{"compound": "monoclinic Ag1 Cd1 P1 S4", "space_group": "C2", "method": "DFT-PBEsol", "CBM effective mass [m0]": 0.27}
{"compound": "CdZn2STe2", "space_group": "P3m1", "method": "DFT-PBEsol", "CBM effective mass [m0]": 0.09}
{"compound": "monoclinic Cd6 S1 Se4 Te1", "space_group": "C2", "method": "DFT-PBEsol", "CBM effective mass [m0]": 0.05}
{"compound": "Ag2AlGaSTe3", "space_group": "P1", "method": "DFT-PBEsol", "CBM effective mass [m0]": 0.10}